Simulation summary

Ti2HfCN2 in No. 156 by DFT-PBEsol => ρ 8.476 g/cm³, mean NN distance 2.152 Å, unit-cell edge length a 3.082 Å, unit-cell parameter c 7.485 Å, mean Hf-site bond distance (CN = 6) 2.228 Å
InGa2AlP4 in No. 8 by DFT-PBEsol => ρ 3.923 g/cm³, mean NN distance 2.378 Å, unit-cell edge length a 14.54 Å, lattice parameter b 3.916 Å, unit-cell parameter c 6.790 Å, conventional unit cell angle β 117.5 degrees